crystal & space group & case & theory & result \\
\hline
VCrB & Ima2, orthorhombic & - & DFT (PBEsol) & density of states within about 0.4 eV of the Fermi level 0.662 states/eV per atom; highest zone-centre vibration of the computed cell 663.8 cm⁻¹ \\
Ta2W2Ru & Fmmm, orthorhombic & - & DFT (r2SCAN) & density of states within about 0.4 eV of the Fermi level 0.665 states/eV per atom \\
Zr3CuAu2Ga3Sn3 & P-1, triclinic & - & MS-PBEl & density of states within about 0.4 eV of the Fermi level 0.397 states/eV per atom; energy of mixing from ZrAuGaSn and ZrCuGaSn in the Pmmm structure 3.294 meV/atom \\
MnRhBi & F-43m, cubic & - & DFT (PBEsol) & density of states within about 0.4 eV of the Fermi level 0.700 states/eV per atom; spin polarisation near the Fermi level 6.91 %; highest zone-centre vibration of the computed cell 191.8 cm⁻¹; largest spin moment on one atom 3.700 μB \\
Mg3Y6Cu2Ni & Cmmm, orthorhombic & +0.5% biaxial strain in the (010) plane & r2SCAN+rVV10 & density of states within about 0.4 eV of the Fermi level 0.700 states/eV per atom; energy relative to the unstrained cell 0.281 meV/atom; mean in-plane stress, positive in tension 0.397 GPa \\
Ti3Nb3Al2C4 & P3m1, trigonal & - & GAM & density of states within about 0.4 eV of the Fermi level 0.317 states/eV per atom \\
Cu3Si & P4/mmm & - & DFT (PBEsol) & density of states within about 0.4 eV of the Fermi level 0.297 states/eV per atom \\
4H(a)-TaSe2 & - & -3% biaxial strain in the (0001) plane, other dimensions held & rVV10 & density of states within about 0.4 eV of the Fermi level 0.667 states/eV per atom; energy relative to the unstrained cell 26.61 meV/atom; mean in-plane stress, positive in tension -6.490 GPa \\
TiTaSi & I4/mmm, tetragonal & - & DFT (r2SCAN) & density of states within about 0.4 eV of the Fermi level 0.554 states/eV per atom; highest zone-centre vibration of the computed cell 384.1 cm⁻¹ \\
CoNiCu10 & C2/m, monoclinic & - & hybrid DFT (HSE06) & density of states within about 0.4 eV of the Fermi level 0.272 states/eV per atom; spin polarisation near the Fermi level -3.52 %; largest spin moment on one atom 2.018 μB \\
TiCu & Pmmm, orthorhombic & on the lattice of TiIr & HISS & density of states within about 0.4 eV of the Fermi level 0.462 states/eV per atom; spin polarisation near the Fermi level -8.57 %; largest spin moment on one atom 1.025 μB \\
Y8Si5C & I-4, tetragonal & - & rMS-RPBEl & density of states within about 0.4 eV of the Fermi level 0.359 states/eV per atom \\
Ni2PtAg3Bi6 & R-3, rhombohedral & +0.5% biaxial strain in the (0001) plane & WC & density of states within about 0.4 eV of the Fermi level 0.414 states/eV per atom \\
ScCu2O4 & I41/a, tetragonal & - & HISS & density of states within about 0.4 eV of the Fermi level 0.126 states/eV per atom; spin polarisation near the Fermi level 100 %; largest spin moment on one atom 0.517 μB \\
IrIn & Pm-3m, cubic & - & DFT (LDA) & density of states within about 0.4 eV of the Fermi level 0.530 states/eV per atom \\
Ta2NbSnS8 & Pmm2 & - & HSE06+D3(BJ) & density of states within about 0.4 eV of the Fermi level 0.353 states/eV per atom \\